According to DFT (r2SCAN), tetragonal MgAs₂O₄ in P4₂/mbc, no. 135 has a wavenumber of the highest-lying longitudinal polar phonon of 830 cm^-1. According to r²SCAN+rVV10, orthorhombic K₄SnTe₂Se₂ in Pnma, no. 62 (300 K) has a 3rd-order/2nd-order force ratio in percent for thermal displacements with classical statistics of 24, a percent of heat-carrying phonon scattering due to four-phonon processes of 10 and a percentage contribution of tunneling to thermal conductivity of 33.